First-principles data

CaPS₃, neutral calcium vacancy in a sheet, 40-atom cell, from the pure elements | PBEsol+D3 (remark: doubtful: it includes the strain energy of another functional's geometry) | formation energy 7.04 eV
Co4PtNi3 in Pmma, neutral Co vacancy (site 2 of 2), 32-atom cell, from the pure elements | GGA-PBEsol | formation energy 1.47 eV
monoclinic CdCaI₄ in C2/m, neutral iodine on the calcium site, 36-atom cell, from the pure elements | rVV10 | formation energy 6.04 eV
monoclinic CoLa₄Cl₅ in C2/m, neutral chlorine vacancy (site 1 of 3), 30-atom cell, from the pure elements | GGA-PBEsol | formation energy 4.08 eV
monoclinic Pb₇S₃Se₄ in C2/m, neutral sulfur vacancy (site 2 of 2), 28-atom cell, from the pure elements | PET-OMat-S (machine-learned potential) | formation energy 2.15 eV
CdIn4Sb4Se in Cm, neutral Ar interstitial, 30-atom cell, from the pure elements | GGA-PBEsol | formation energy 1.51 eV
monoclinic BaBiBO₄ (barium bismuth oxyborate) in C2/m, neutral native oxygen interstitial, 42-atom cell, from the pure elements | GGA-PBEsol (remark: doubtful: it relaxed to a cell whose proportions differ from the given one's by over 8%) | formation energy 0.56 eV
trigonal SnGe₅ in P3m1, neutral germanium vacancy (site 3 of 10), 48-atom cell, Sn-rich | SevenNet-0 (machine-learned potential) (remark: doubtful: a label or description may not fit the structure that was computed) | formation energy 0.53 eV
tetragonal MnCr₅Si₂ in P-4m2, neutral silicon on the chromium site (site 2 of 2), 32-atom cell, from the pure elements | optB86b-vdW (remark: doubtful: it includes the strain energy of another functional's geometry) | formation energy 0.95 eV
tetragonal GeSiO₄ in I4₁md, neutral interstitial hydrogen atom, 48-atom cell, from the pure elements | r2SCAN meta-GGA | formation energy 3.61 eV
cubic ZnSr₃N in Pm-3m, neutral nitrogen vacancy, 35-atom cell, from the pure elements | r2SCAN meta-GGA | formation energy 1.39 eV
Ir3B2 in Fdd2, neutral B vacancy, 30-atom cell, Ir-rich | PET-OMat-S (machine-learned potential) | formation energy 1.39 eV
trigonal AlBaP₂O₈ in P-3m1, neutral phosphorus vacancy, 36-atom cell, from the pure elements | HSE06 hybrid DFT (remark: doubtful: it includes the strain energy of another functional's geometry) | formation energy 13.61 eV
NaAlH4 in I41/a, neutral Na vacancy, 60-atom cell, from the pure elements | DFT-LDA (remark: doubtful: it includes the strain energy of another functional's geometry) | formation energy 3.99 eV
monoclinic Zn₇CdSeTe₇ in Pm, neutral zinc on the tellurium site (site 6 of 7), 32-atom cell, from the pure elements | PET-OMAD-S (machine-learned potential) | formation energy 2.79 eV
trigonal Ag₅Ge₂O₆ in P-31m, neutral silver vacancy (10-fold site), 39-atom cell, from the pure elements | MACE-MPA-0 (machine-learned potential) | formation energy -0.39 eV
cubic Cr₄ZrHf in F-43m, neutral hafnium vacancy, 24-atom cell, from the pure elements | GGA-PBEsol | formation energy 5.40 eV
Ac₂SiBr₂, neutral bromine vacancy in a sheet, 35-atom cell, from the pure elements | r2SCAN meta-GGA (remark: doubtful) | formation energy 3.87 eV
orthorhombic ZnSrBaAs₂ in Cmc2₁, neutral arsenic vacancy (6-fold site), 30-atom cell, from the pure elements | GGA-PBEsol | formation energy 2.89 eV
Cs2TeO2F4 in C2/m, neutral O vacancy, 36-atom cell, from the pure elements | r2SCAN+rVV10 (remark: doubtful: it includes the strain energy of another functional's geometry) | formation energy 0.98 eV
monoclinic GaIn₂Sc₅N₈ in Cm, neutral indium on the scandium site (site 3 of 5), 32-atom cell, from the pure elements | SevenNet-l3i5+D3(BJ) (machine-learned potential) | formation energy 4.71 eV
rhombohedral BiAlMg₂O₆ in R3, neutral oxygen vacancy (site 2 of 2), 40-atom cell, from the pure elements | HSE06 hybrid DFT (remark: doubtful: it includes the strain energy of another functional's geometry) | formation energy 1.72 eV
Y2ScZn in P4mm, neutral C interstitial, 32-atom cell, from the pure elements | PET-MAD-S 1.6 (machine-learned potential) | formation energy -1.21 eV
YSO in Cmce, neutral Cu interstitial, 36-atom cell, from the pure elements | HSE06 hybrid DFT (remark: doubtful: it includes the strain energy of another functional's geometry) | formation energy 3.43 eV
In2BiTe in R-3m, neutral Bi interstitial, 28-atom cell, from the pure elements | r2SCAN meta-GGA | formation energy 1.59 eV
triclinic Al₂Ga₅As₂Sb₅ in P1, neutral aluminum vacancy (next to 4 Sb), 28-atom cell, from the pure elements | r2SCAN meta-GGA (remark: doubtful) | formation energy 2.50 eV
tetragonal CsO₄Br in I4₁/amd, neutral bromine vacancy, 24-atom cell, from the pure elements | GGA-PBEsol (remark: doubtful: the cell isn't fully relaxed) | formation energy 0.66 eV
AuAg12Sn6 in R-3, neutral O interstitial, 38-atom cell, from the pure elements | HSE06 hybrid DFT (remark: doubtful: it includes the strain energy of another functional's geometry) | formation energy 1.21 eV
V3Mo5N8 in P-3m1, neutral V-on-Mo antisite (site 2 of 3), 32-atom cell, from the pure elements | GAM (remark: doubtful: it includes the strain energy of another functional's geometry) | formation energy -1.28 eV
trigonal Sn₈Cu₅Au₃ in P3m1, neutral copper vacancy (site 4 of 5), 48-atom cell, from the pure elements | r2SCAN meta-GGA | formation energy 0.40 eV
Zn4Se3Te in Pmm2, neutral Se vacancy (site 1 of 2), 32-atom cell, from the pure elements | HSE06+D3(BJ) (remark: doubtful: it includes the strain energy of another functional's geometry) | formation energy 3.10 eV
PtNi5Al6 in P4/mmm, neutral Al vacancy (site 2 of 3), 48-atom cell, from the pure elements | HSE06 hybrid DFT (remark: doubtful: it includes the strain energy of another functional's geometry) | formation energy 1.95 eV